First-principles data

crystal	case	theory	remark	result
layered hexagonal (held flat) ZnO with Be on 16.7% of the cation sites	stress-free, one quasi-random Zn40Be8O48 cell	r2SCAN	not checked against measurements	unit-cell parameter a 3.264 Å; unit-cell parameter c 4.665 Å
gaseous Sc(MeCp)3	name: tris(methylcyclopentadienyl)scandium	binary-encounter-Bethe (BEB) theory on Hartree-Fock orbitals with an ωB97M-V threshold	not checked against measurements; Hartree-Fock's electronic state may differ from DFT's	total ionization cross section at an incident electron energy of 8 eV 0.400 Å²; total ionization cross section at an incident electron energy of 10 eV 2.22 Å²; total ionization cross section at an incident electron energy of 12 eV 4.62 Å²; total ionization cross section at an incident electron energy of 15 eV 8.42 Å²; total ionization cross section at an incident electron energy of 20 eV 17.3 Å²; total ionization cross section at an incident electron energy of 30 eV 30.6 Å²
In-doped layered hexagonal AlN (33.3% of cation sites, layers held flat)	clamped to the wurtzite phase's (0001) plane at -2% biaxial strain, one quasi-random Al32In16N48 cell	HSE06 on r2SCAN+rVV10 geometries	this method missed its lab check	calculated energy band gap (counting any defect levels) 2.84 eV
chlorine-passivated Si(100)-2×1 surface with a single Cl on every dimer atom	surface Cl atom (bonded to Mo of the adsorbate; 2.4 Å above the adsorbate-free surface's top heavy atom) beside reacted MoO2Cl2 (turned into Cl3MoO2 (with Cl from the slab, on Si)), coverage 0.85 per nm²	r2SCAN ΔSCF on r2SCAN+rVV10 geometries	its lab check passed, but had no case like this; other products may be lower; less sure, as electrons probably drifted into a level that the hole pulls down	Cl 2p3/2 binding energy (referenced to the vacuum level of the adsorbate-free surface, calibrated to one measured line) 204.10 eV
Pt adatom on a free-standing 1H-MoS2 monolayer with a V_S2 column vacancy (top and bottom S of the same column missing)	-	r2SCAN+rVV10	not checked against measurements	energy barrier for passing through the monolayer from the landing site 2.71 eV
a 4-atom Bi cluster on Ru(0001), with a quarter layer of O in hcp hollows (2×2)	lowest form found, unreacted with the surface	RPBE	the same calculation in r2SCAN+rVV10 missed its lab check; a larger cell may hold a lower, longer shape	per-atom dissociation energy of the supported cluster into isolated adatoms -0.24 eV; detachment energy of one atom to an isolated adatom -0.65 eV; E_b/n relative to isolated gas-phase atoms (positive = bound) 2.76 eV; binding energy relative to separate adsorbed clusters of 2 and 2 atoms (positive if bound) -0.39 eV
α-MoSi2	Ga_Mo defect	RPBE	not checked against measurements	lowest principal value of the force dipole tensor (positive when it dilates the crystal) 0.3 eV; intermediate eigenvalue of the elastic dipole tensor (positive for lattice expansion) 10.4 eV; largest principal value of the elastic dipole tensor (positive for lattice expansion) 10.4 eV
an O vacancy with added N near the interface of amorphous HfO2 on amorphous InGaZn4O7	0.2 Å into the amorphous HfO2 from interface 1	HSE06	one site in one model; this method missed its lab check	isotropic part of the 14N hyperfine tensor at the atom with the largest spin, charge state 0 20.2 MHz